DFT results

## SrZnPF, slab model of the (100) surface, thickness of about 8 Å, with substitution of the outermost Zn by Cd
PBE+D3(BJ) results
valence band maximum below the vacuum level: 3.51 eV

## Hf2ZrS6 (space group No. 12), 2D sheet, 1 layer thick
DFT-LDA results
valence band maximum below the vacuum level: 6.54 eV

## B8 MgTe(10-10), 18.1 Å thick layer
DFT (PBEsol) results
valence band maximum below the vacuum level: 5.67 eV

## Y2O3, (0001) film, about 10 Å thick, with Al for the outermost Y
WC results
valence band maximum below the vacuum level: 6.41 eV

## cubic Ag2O(111), 5.4 Å thick layer
PBE+D4 results
valence band maximum below the vacuum level: 5.38 eV

## KAgBr2 (space group P-3m1), (10-10) surface, 3.7 Å film
HSE06@PBE results
valence band maximum below the vacuum level: 6.31 eV

## Al2PAs(11-20) (space group No. 160), 7.9 Å thick layer
HSE06@PBE results
valence band maximum below the vacuum level: 5.95 eV

## monoclinic GaAlO3 (space group C2/m), (001) surface, 22.0 Å film
PBE+D3 results
valence band maximum below the vacuum level: 6.81 eV

## PbSnSSe(11-20) (space group No. 160), 8.5 Å thick layer
r2SCAN meta-GGA results
valence band maximum below the vacuum level: 4.69 eV

## tetragonal HfO2(101), 11.7 Å thick layer
HSE06@PBE results
valence band maximum below the vacuum level: 7.98 eV

## ScInN2, slab model of the (110) surface, ≈9-Å-thick layer, film plane {100} in the underlying cubic frame, outermost Sc exchanged for Al
vdW-DF2 results
valence band maximum below the vacuum level: 4.48 eV

## BiSbSeTe2 (space group No. 160), 2D sheet, 2L
PBE+D3(BJ) results
remark: doubtful
valence band maximum below the vacuum level: 5.43 eV

## ZrO2, slab model of the (100) surface, thickness of about 9 Å, with substitution of the outermost Zr by Hf
DFT (PBE) results
valence band maximum below the vacuum level: 5.09 eV

## NbN(110) (space group No. 109), 5.1 Å thick layer
DFT (PBEsol) results
valence band maximum below the vacuum level: 3.07 eV

## Hf2SnS6, neutral Sn-on-S antisite (next to 2 Hf and 1 Sn) in a sheet, 27-atom cell
LAK results
remark: doubtful: the k-points may have missed a band edge, or a crossing of bands
valence band maximum below the vacuum level: 5.40 eV

## chalcopyrite MgSiP2(110), 12.2 Å thick layer
DFT-LDA results
valence band maximum below the vacuum level: 5.68 eV

## Al5GaSb6(010) (space group No. 8), 13.2 Å thick layer
vdW-DF2 results
valence band maximum below the vacuum level: 4.80 eV

## Al3As2Bi(100) (space group No. 119), 4.2 Å thick layer
LAK results
valence band maximum below the vacuum level: 4.72 eV

## Li2GeWO6 (space group R-3), (11-20) surface, 7.6 Å film
DFT (PBE) results
valence band maximum below the vacuum level: 7.31 eV

## 4H-SnS2, 2D sheet, 1 layer thick
DFT-LDA results
valence band maximum below the vacuum level: 6.87 eV
measured: SnS2 (P-3m1): ionisation energy 6.54 eV

## tetragonal BiOCl, 2D sheet, 2L
PBEsol+D3(BJ) results
valence band maximum below the vacuum level: 7.47 eV

## RhTaO4(110) (space group No. 109), 7.1 Å thick layer
revTPSS results
valence band maximum below the vacuum level: 6.55 eV

## alpha-HfNBr, 2D sheet, 1 layer thick
r²SCAN+rVV10 results
valence band maximum below the vacuum level: 6.39 eV

## Sn3SeTe2(11-20) (space group No. 164), 8.9 Å thick layer
DFT (PBEsol) results
valence band maximum below the vacuum level: 4.52 eV

## Zn4S3Se(11-20) (space group No. 156), 9.6 Å thick layer
r2SCAN meta-GGA results
valence band maximum below the vacuum level: 6.20 eV

## stishovite (SiO2), (001) facet, 4.0 Å thick layer
PW91 results
valence band maximum below the vacuum level: 7.09 eV
measured: SiO2 (amorphous): ionisation energy 9.4 eV

## BaGa2As2(010) (space group No. 14), 5.1 Å thick layer
DFT (PBE) results
valence band maximum below the vacuum level: 3.41 eV

## LiScS2(11-20) (space group No. 166), 7.4 Å thick layer
DFT (PBEsol) results
valence band maximum below the vacuum level: 5.52 eV

## M-YTaO4(010), 11.1 Å thick layer
DFT (PBEsol) results
valence band maximum below the vacuum level: 6.97 eV

## LiMgN, (101) film, about 12 Å thick, with Cu for the outermost Li
DFT (PBE) results
valence band maximum below the vacuum level: 3.49 eV

## zincblende CuCl(110), 7.5 Å thick layer
HSE06 hybrid DFT results
valence band maximum below the vacuum level: 6.47 eV

## WMoO6 (space group Pmn21), sheet, 2 layers
r²SCAN0 results
valence band maximum below the vacuum level: 10.56 eV